compound & space group & functional & result \\
\hline
Rb8I3BrCl4 & R-3m & r2SCAN+rVV10 & iodine electric field gradient (Vzz) 3.50 ×10²¹ V/m²; asymmetry parameter of the electric field gradient at I 0.44; magnitude of CQ(I) 58.2 MHz; position of the highest-frequency peak in the iodine NQR spectrum 16.8 MHz; bromine electric field gradient (Vzz) 2.64 ×10²¹ V/m²; asymmetry parameter of the electric field gradient at Br 0.00 \\
AlZn₃Ag₂ & C2/c, #15 & r2SCAN meta-GGA & ρλ product along the least favorable axis 12.7 ×10⁻¹⁶ Ω m² \\
Mn₂GeI₆ & P-31m, #162 & r2SCAN+U+rVV10 & energy separation to the next valence band of the same spin 0.16 eV \\
Al₃Ir₂Ca₂ & C2/m, #12 & r2SCAN meta-GGA & N(EF) including spin-orbit coupling 0.44 per eV per atom; cohesive energy with SOC 4.72 eV per atom \\